First-principles data

Calculations on Au1 Bi1 O2 [#194] with MACE-MPA-0 (machine-learned potential) yield a Voigt–Reuss–Hill shear modulus of 19.20 GPa, a Young's modulus (Voigt–Reuss–Hill average) of 53.35 GPa, an elastic constant C11 of 92.71 GPa, an elastic constant C12 of 54.05 GPa, an elastic constant C13 of 72.80 GPa and an elastic constant C33 of 201.0 GPa.
Calculations on Cu5 Rh1 [#65] with PET-OMat-S (machine-learned potential) yield a Voigt–Reuss–Hill shear modulus of 49.28 GPa, a Young's modulus (Voigt–Reuss–Hill average) of 133.9 GPa, a Voigt-Reuss-Hill Poisson ratio ν_VRH of 0.359, a longitudinal sound speed in the polycrystalline material of 4.862 km/s, a transverse elastic wave velocity in the polycrystal of 2.280 km/s and a Debye characteristic temperature from elastic data of 331.2 K.
With PET-OMat-S (machine-learned potential), we obtain for IrCo2Ni2Al5 [R3m] a Voigt–Reuss–Hill shear modulus of 57.64 GPa, a Young's modulus (Voigt–Reuss–Hill average) of 155.4 GPa, an elastic constant C11 of 295.1 GPa, an elastic constant C12 of 122.1 GPa, an elastic constant C13 of 91.05 GPa and an elastic constant C33 of 333.5 GPa.
With PET-OMat-S (machine-learned potential), we obtain for Be3 Hg1 S4 [#215] a Voigt–Reuss–Hill shear modulus of 37.73 GPa, a Young's modulus (Voigt–Reuss–Hill average) of 97.77 GPa, an elastic constant C11 of 118.9 GPa, an elastic constant C12 of 60.12 GPa, an elastic constant C44 of 44.62 GPa and a Voigt-Reuss-Hill Poisson ratio ν_VRH of 0.295.